{"compound": "BaMg2Ag4 intermetallic", "space_group": "No. 139", "method": "DFT-LDA", "volume per atom [Å³ per atom]": 20.6}
{"compound": "ordered HgS0.75Te0.25", "space_group": "No. 31", "method": "HISS", "volume per atom [Å³ per atom]": 27.5}
{"compound": "aluminum orthoniobate (AlNbO4)", "space_group": "No. 30", "system": "uniaxially strained by +2.4% along [100]", "method": "vdW-DF-cx", "volume per atom [Å³ per atom]": 10.2}
{"compound": "In4BiSb3", "space_group": "P-43m", "method": "vdW-DF2", "volume per atom [Å³ per atom]": 41.1}
{"compound": "cobalt hafnium silicide (Co2HfSi2)", "space_group": "No. 139", "system": "biaxially strained by +2% in the (110) plane", "method": "DFT (PBEsol)", "volume per atom [Å³ per atom]": 13.4}
{"compound": "zirconium silver arsenide (Zr2AgAs4)", "space_group": "No. 115", "method": "PET-OMat-S (machine-learned potential)", "volume per atom [Å³ per atom]": 20.1}
{"compound": "YScO3", "space_group": "Imma", "method": "DFT (PBEsol)", "volume per atom [Å³ per atom]": 12.3}
{"compound": "potassium silver thorium sulfide (K2Ag2ThS4)", "space_group": "No. 12", "system": "uniaxially strained by +1.6% along [100]", "method": "SevenNet-0 (machine-learned potential)", "volume per atom [Å³ per atom]": 26.0}